r2SCANh run on CuNiF7 (space group P-1) finished: net magnetic moment = 0.00 μB/atom
r2SCAN run on CoTa2O7 (space group I-4m2, no. 119) (remark: the magnetic order is undecided) finished: net magnetic moment = 0.10 μB/atom
r2SCAN run on Sr4S3 (space group I-43m, no. 217) finished: net magnetic moment = 0.00 μB/atom
r2SCAN run on LiLuO2 (space group I4_1/amd, no. 141) finished: net magnetic moment = 0.00 μB/atom
r2SCAN+rVV10 run on Ni11IrTa6Te12 (space group Cm, no. 8) finished: net magnetic moment = 0.00 μB/atom
r2SCAN+rVV10 run on PtGaTaTe5 (space group P31m, no. 157) (remark: the magnetic order is undecided) finished: net magnetic moment = 0.00 μB/atom
r2SCAN run on BeZrTe (space group Cmcm, no. 63) finished: net magnetic moment = 0.00 μB/atom
r2SCAN run on Nb7Sb8Te6 (space group Im-3m, no. 229) (remark: the magnetic order is undecided) finished: net magnetic moment = 0.01 μB/atom
HSE06 run on Ba6Ni3Sc2IrO18 (space group R-3m, no. 166) (remark: the magnetic order is undecided) finished: net magnetic moment = 0.00 μB/atom
r2SCAN run on Cd6TcO8 (space group Fm-3m, no. 225) finished: net magnetic moment = 0.00 μB/atom
r2SCAN run on Y2Cr3Si4 (space group Cmcm, no. 63) finished: net magnetic moment = 0.00 μB/atom
r2SCAN run on Cu2ScAlO4 (space group P3, no. 143) finished: net magnetic moment = 0.00 μB/atom
r2SCAN+U run on NaCuNi3O8 (space group R-3m) finished: net magnetic moment = 0.00 μB/atom
r2SCANh run on InCr2W2O3F9 (space group R32, no. 155) finished: net magnetic moment = 0.00 μB/atom
r2SCAN run on Heusler Co2TiGe finished: net magnetic moment = 0.50 μB/atom; vs experiment: saturation moment per atom 0.485 μB (L2_1)
r2SCAN run on LaPd6Si3 (space group Cmcm, no. 63) finished: net magnetic moment = 0.00 μB/atom
r2SCAN+U run on Al3CrO6 (space group P321, no. 150) finished: net magnetic moment = 0.00 μB/atom
HSE06+D3 run on Cu2Se3 (space group Cmc21) finished: net magnetic moment = 0.00 μB/atom
r2SCAN run on SrGa2GeN4 (space group Pc, no. 7) finished: net magnetic moment = 0.00 μB/atom
r2SCAN+U+rVV10 run on Sn(SeO3)2 (space group P-3, no. 147) finished: net magnetic moment = 0.00 μB/atom
r2SCAN+rVV10 run on B2TeS2 (space group P2_1/m, no. 11) finished: net magnetic moment = 0.00 μB/atom
r2SCAN run on Ba6In4NOClF24 (space group Pm) finished: net magnetic moment = 0.00 μB/atom
r2SCAN run on Ti3Mn4Al (space group P4/mmm) finished: net magnetic moment = 0.85 μB/atom
r2SCAN run on Rb3MnGa2O6(OH)4 (space group P2, no. 3) finished: net magnetic moment = 0.00 μB/atom